First-principles data

| Compound | Space group | Theory | Result |
|---|---|---|---|
| Bi₄MnFe₃O₁₂ | No. 1 | r²SCAN | Curie temp. 434 K; magnetic transition temperature (MFA) 717 K; Curie-Weiss temperature θCW -687 K; energy span of the magnon dispersion 107 meV |
| RbFeRu₂O₈ | No. 12 | r²SCAN+U | ΔE to next VB (same spin) 0.38 eV |
| YPtSi | No. 62 | r²SCAN | calculated fundamental gap including spin–orbit effects 0.00 eV |
| LaTaON2 | Fmmm | r²SCAN | avg. Bader charge (La) 2.01 e; avg. Bader charge (Ta) 2.73 e; avg. Bader charge (O) -1.36 e; avg. Bader charge (N) -1.70 e |